compound; theory; work of separation per unit area [J m-2]; shortest nearest-neighbor distance across the interface [Å]; interface dipole [eV]
tetragonal Pb2ZrTiO6(110) [perovskite (100)] on trigonal BaMg2Bi2(0001); r2SCAN+rVV10; 1.30; 2.02; -0.955
cubic RbF(100) on orthorhombic BaSi2O5(100); r2SCAN+rVV10; 0.476; 2.53; 0.172